| Formula | Case | Method | Remark | N↑ − N↓ in the atom's Voronoi cell [electrons] |
|---|---|---|---|---|
| diamond-cubic germanium | substitutional platinum dopant, at the measured lattice, charge +1, spin 1/2, about C3v symmetry, nucleus: Ge with 4 Ge at 2.45 to 2.46 Å, 6.21 Å from the atom with the most spin, mean of 3 alike | r2SCAN on HSE06 geometries | sensitive to the k-mesh | 0.020 |